{"compound": "the reaction SiF* + H* → HF* + Si* on Rh(211)", "method": "rev-vdW-DF2", "remark": "not checked against measurements", "surface reaction energy ΔE, each adsorbate in its own cell [eV]": 1.65}
{"compound": "reaction Mo((CH3)3CN)2N* → Mo((CH3)3CN)N* + (CH3)3CN* on Mo/N-terminated β-Mo2N(001)", "method": "RPBE//rev-vdW-DF2", "remark": "this method puts whole depositions too far uphill; the program warned about an electronic state", "surface reaction energy ΔE, each adsorbate in its own cell [eV]": 0.25}
{"compound": "OH-terminated amorphous Al₂O₃ (7.2 OH nm⁻²)", "system": "reaction [C4H10O3Si]H* + MoO2Cl2 → [C4H10O3Si]MoO2Cl* + HCl at a full inhibitor layer of butyltrihydroxysilane (bound by Si(nBu)(OH)3 + OH* → SiC4H11O3* + H2O; 3.6 per nm²), less one molecule per cell,, 1.11 nm² supercell", "method": "optB88-vdW//r2SCAN+rVV10", "remark": "not checked against measurements; one patch of a glass that a learned potential made; the reference layer relaxed to a lower form; the slab has a lower form", "ΔE, separated reactants → adsorbed products [eV]": -0.41}
{"compound": "the reaction Al(N(CH3)3)* → Al* + N(CH3)3* on Ir(111)", "method": "RPBE//rev-vdW-DF2", "remark": "this method puts whole depositions too far uphill", "surface reaction energy ΔE, each adsorbate in its own cell [eV]": 1.08}
{"compound": "amorphous SiO2 of ordinary density, built by bond switching", "system": "reaction Si-O + HF → Si-F + H-O of one molecule with one Si-O bond, mean over 3 typical bonds", "method": "r2SCAN on r2SCAN+rVV10 geometries", "remark": "the same calculation in r2SCAN+rVV10 missed its lab check on reaction energies; the glass is a bond-switching model", "ΔEr with respect to the isolated gas molecule and the empty glass host (exothermic if < 0) [eV]": 0.19}
{"compound": "MoSi₂(101̄1) surface reaction SiH₂F* → SiH₂* + F* (hexagonal crystal structure, Si-terminated slab)", "method": "rev-vdW-DF2", "remark": "not checked against measurements; the surface itself rearranges; a pose with a barely broken bond is lower", "surface reaction energy ΔE, each adsorbate in its own cell [eV]": -0.18}
{"compound": "MoCl₄* + SiH₃* → MoCl₃* + SiH₃Cl* step on the (110) surface of Mo₃Si with Si termination", "method": "RPBE//rev-vdW-DF2", "remark": "this method puts whole depositions too far uphill", "surface reaction energy ΔE, each adsorbate in its own cell [eV]": -0.66}
{"compound": "surface reaction CHCHCH_ads → C₂H₂_ads + CH_ads on TaSi₂(101̄2), Si termination", "method": "rev-vdW-DF2", "remark": "not checked against measurements", "surface reaction energy ΔE, each adsorbate in its own cell [eV]": 0.25}